DFT-HSE06 predicts that Al3As2InN2 (Cmm2) has a density of states within about 0.2 eV of the Fermi level of 0.175 states/eV per atom.
HSEsol predicts that ReTaTe4 (Pmma) has a computed band gap of 0.79 eV.
PET-OMat-S (machine-learned potential) predicts that IrMnRuTi (P-43m) has a transverse speed of sound in a polycrystal of 2.792 km/s and an elastic Debye temperature of 382.1 K.
DFT-r2SCAN gives BeHgTe4Zn2 (R3m) an electron effective mass of 0.10 m_e.